When CsBiCr2O8 (C2/m) is calculated with r2SCAN, the shortest Cr–O distance is 1.60 Å, the shortest Bi–O distance is 2.31 Å and the shortest Cs–O distance is 3.12 Å.

When Sc$_3$Cu$_4$Ga$_2$ intermetallic (C2/m) is calculated with r2SCAN, the shortest Cu–Ga distance is 2.43 Å and the shortest Sc–Cu distance is 2.75 Å.

When MgHfGa$_6$ intermetallic (P4/mmm) is calculated with r2SCAN, the shortest Mg–Ga distance is 2.86 Å, the nearest-neighbour spacing d(Ga–Ga) is 2.87 Å and the shortest Hf–Ga distance is 2.89 Å.

When La$_2$CuSn$_2$ intermetallic (C2/m) is calculated with r2SCAN, the shortest Cu–Sn distance is 2.68 Å and the shortest La–Sn distance is 3.27 Å.

When Rb6Au2BrCl3 (C2/m) is calculated with r2SCAN+rVV10, the shortest Rb–Cl distance is 3.27 Å, the shortest Rb–Au distance is 3.40 Å and the shortest Rb–Br distance is 3.40 Å.

We ran r2SCAN on ordered HfAs$_{0.5}$P$_{0.5}$ (P6$_3$/mmc) and found that its shortest Hf–P distance is 2.56 Å and its shortest Hf–As distance is 2.76 Å.

When NaPu2F8 (P-1) is calculated with r2SCAN, the shortest Pu–F distance is 2.27 Å and the shortest Na–F distance is 2.30 Å.

We ran r2SCAN on Li$_4$RhAgSn$_2$ intermetallic (P-4m2) and found that its shortest Li–Sn distance is 2.69 Å, its shortest Rh–Sn distance is 2.69 Å, its nearest-neighbour spacing d(Li–Li) is 2.74 Å and its shortest Li–Ag distance is 2.80 Å.